We ran PET-OMat-S+D3(BJ) (machine-learned potential) on C6H8Al2O4 [P-1] and found that its cell volume per atom is 9.5 Å³ per atom.
We ran DFT (r2SCAN) on Ca1 Ni1 O1 S1 [Cmc2₁] and found that its DOS within ~0.4 eV of EF is 0.793 states/eV per atom.
When Ni1 Pt4 [I4/mmm] is calculated with HISS (remark: doubtful), the net magnetization is 0.64 μ_B/atom.
We ran DFT (PBEsol) on C1 Nb1 Si1 Ti1 [R3m] and found that its DOS within ~0.2 eV of EF is 0.595 states/eV per atom and its average band velocity magnitude at EF is 4.227 10⁵ m/s.
When Br6 Ge1 Mn2 [C2/m] is calculated with DFT-LDA, the net magnetization is 1.11 μ_B/atom.
When Ag2 Cd1 Si1 Te4 [C2] is calculated with PET-OMat-S (machine-learned potential), the energy difference ΔE with respect to the I4̄2m ordered configuration is -4.665 meV atom⁻¹.
When Co1 Ni1 Pt1 Si3 [Pmm2] is calculated with mBEEF, the cell volume per atom is 13.2 Å³ per atom.
We ran r²SCAN+rVV10 on Au1 Ni2 Sc4 Zn1 [R3̄m] and found that its DOS within ~0.2 eV of EF is 0.702 states/eV per atom.
We ran mBEEF on TiTa2Nb6 [P-31m] and found that its DOS within ~0.2 eV of EF is 1.359 states/eV per atom.
We ran OFR2 on Ru3 V2 [I4/mmm] and found that its calculated band gap is 0.00 eV.
We ran PET-OMat-S (machine-learned potential) on PtAg3 [I4/mmm] (on the lattice of PtZn3) and found that its bulk modulus is 281 GPa.
We ran DFT (r2SCAN) on Mo1 Ni3 Pt4 [I4/mmm] and found that its E_f is -0.16 eV per atom.
When C1 N2 Nb3 W1 [Imm2] is calculated with DFT (PBEsol) (remark: doubtful: two programs disagree under PBEsol), the k at 589 nm is 3.826.
When Se2 Sn3 Te1 [P2/m] is calculated with PET-OMAD-S (machine-learned potential) (remark: without LO-TO splitting), the highest Γ-point phonon frequency is 147 cm-1.
We ran hybrid DFT (HSE06) on Cu1 P2 U1 [P4/nmm] (remark: doubtful: it includes the strain energy of another functional's geometry) and found that its E_f is -0.92 eV per atom.
When In3 Nd1 Zn1 [I4mm] is calculated with DFT (r2SCAN), the DOS within ~0.2 eV of EF is 1.065 states/eV per atom, the spin polarization around the Fermi energy is 77.34 % and the highest spin moment of any atom is 3.052 μ_B.
When potassium manganese trifluoride [I4/mcm] (uniaxially strained by +3% along [001]) is calculated with DFT (PBEsol) (remark: not the ground state; doubtful), the calculated band gap is 1.14 eV.
We ran DFT (PBEsol) on CsK2Au3Sb2 [R-3m] and found that its calculated lowest direct bandgap is 0.912 eV.
When Co1 Ge2 Zr2 [C2/m] is calculated with MACE-MPA-0 (machine-learned potential), the lowest zone-centre optic mode frequency (negative when imaginary) is 72.77 cm-1.
We ran hybrid DFT (HSE06) on Mo2 Re2 S3 Te5 [P3m1] (under 1 GPa) and found that its calculated band gap is 0.00 eV.
We ran MVS on S1 W2 [C2/m] and found that its DOS within ~0.4 eV of EF is 0.462 states/eV per atom.
Measurements on unstrained MnAl (CsCl type, Pm-3m) find a = 2.98 Å. Measurements on unstrained MnAl (τ (L1_0), P4/mmm) find a density of 5.2 g/cm³. We ran DFT (PBEsol) on manganese aluminum [Pm3̄m] (uniaxially strained by -0.75% along [111]) and found that its a-axis length is 2.911 Å, its D_calc is 5.517 g/cm3, its mean NN distance is 2.505 Å, its minimum first-shell coordination distance d_min of Al is 2.505 Å, its maximum first-shell bond length around aluminum is 2.526 Å and its avg. transverse strain εT is 0.173 %.
When N5 Nb2 Ta2 V1 [P6̄m2] is calculated with SCAN (remark: doubtful: it includes the strain energy of another functional's geometry), the E_f is -1.25 eV per atom.
When Cu5CoPd3Pt [Pmm2] is calculated with hybrid DFT (HSE06) (remark: doubtful: it includes the strain energy of another functional's geometry), the E_f is -0.15 eV per atom.